First-principles data

Ga/Nb-substituted CaTiO3 in the perovskite structure (1 Ti-site Ga and 1 Ti-site Nb per 8 f.u.), most favorable arrangement found, cell and ions relaxed, space group P1, pseudo-cubic axes with a ≤ b ≤ c, monodomain fixed-strain response at 0 K by r²SCAN+rVV10 with PBEsol's Born charges and ε∞ (remark: this method missed its lab check; functionals disagree on how polar it is; the cell is polar, so this may be a frozen ferroelectric's response; r2SCAN+rVV10 overestimates undoped CaTiO3's permittivity) => average static permittivity ⟨εs⟩ 194, total (electronic + ionic) dielectric constant along a 126, static relative permittivity along the b axis 352, static relative permittivity along the c axis 104
perovskite-structured KTaO3, (001) film at +1% biaxial strain, space group Amm2, pseudocubic axes a ≤ b, single domain at 0 K and fixed strain by GGA-PBEsol (remark: the same calculation in r2SCAN+rVV10 missed its lab check; the cell is polar, so this may be a frozen ferroelectric's response; the soft mode is very sensitive to the pseudopotentials) => average static permittivity ⟨εs⟩ 97.0, static out-of-plane permittivity 93.5, total (electronic + ionic) dielectric constant along a 98.7, static relative permittivity along the b axis 98.8, static relative permittivity along the c axis 93.5